DFT results

Na2AgAl3O6 (space group C2/m) by GGA-PBEsol => avg. distance from Na to its 6 NNs 2.414 Å, avg. distance from Ag to its 6 NNs 2.424 Å
NaLi₂N₃C₃O₃ (space group Cm, No. 8) by GGA-PBE => avg. distance from Na to its 6 NNs 2.464 Å, avg. distance from Li to its 6 NNs 2.306 Å